1. orthorhombic Ni<sub>5</sub>As<sub>2</sub> in Ibam, (110) surface plane, film thickness 10.3 Å: r2SCAN+rVV10 density of electronic states g(E) within roughly 0.2 eV on either side of the Fermi level 0.669 states/eV per atom
2. orthorhombic ordered Ba<sub>1.5</sub>Sr<sub>1.5</sub>Mg in Immm: DFT (PBEsol) density of electronic states g(E) within roughly 0.2 eV on either side of the Fermi level 1.185 states/eV per atom, polycrystalline shear modulus in the Voigt-Reuss-Hill approximation 8.56 GPa, polycrystalline Young's modulus (Hill) 21.11 GPa, isotropic Poisson ratio (VRH) 0.233, longitudinal sound speed in the polycrystalline material 2.764 km s⁻¹, transverse acoustic velocity v<sub>T</sub> in polycrystalline form 1.630 km s⁻¹
3. NaAgF2 in R-3m, (100) surface, 13.6 Å film: DFT (r2SCAN) calculated band gap 2.36 eV
4. NbWCo4 in P-3m1: DFT (PBEsol) density of electronic states g(E) within roughly 0.4 eV on either side of the Fermi level 1.486 states/eV per atom
5. WRu5 in P-62m, (10-10) surface, 12.2 Å film: hybrid DFT (HSE06) work function φ 4.41 eV
6. HfV3N4 in Pm-3m: hybrid DFT (HSE06) density of electronic states g(E) within roughly 0.4 eV on either side of the Fermi level 0.599 states/eV per atom
7. hexagonal TaRh<sub>3</sub> in P6<sub>3</sub>/mmc, (0001) surface plane, film thickness 19.9 Å: DFT (r2SCAN) density of electronic states g(E) within roughly 0.2 eV on either side of the Fermi level 0.692 states/eV per atom
8. Rb2In2As2O in C2/m: DFT (r2SCAN) enthalpy of formation -0.93 eV atom⁻¹